HSE06+SOC gives holes in BaYAgTeSe2 (Cmcm) a Seebeck coefficient at 600 K and a carrier concentration of 1e+18 cm⁻³ of 530 uV/K, a Seebeck coefficient at 600 K and a carrier concentration of 1e+19 cm⁻³ of 335 uV/K, a Seebeck coefficient at 600 K and a carrier concentration of 1e+20 cm⁻³ of 160 uV/K and a Seebeck coefficient at 600 K and a carrier concentration of 1e+21 cm⁻³ of 48 uV/K. r2SCAN and HSE06 gives Ba2EuSbO6 (Fm-3m, #225) (remark: has imaginary modes) a high-frequency dielectric constant of 3.88, a refractive index (RI) of 1.97, an optical anisotropy Δn of 0.000, a reflectivity below the band gap of 0.107, an αel of 18.0 Å³ per formula unit and a maximum polar-mode LO frequency ωLO of 716 cm-1.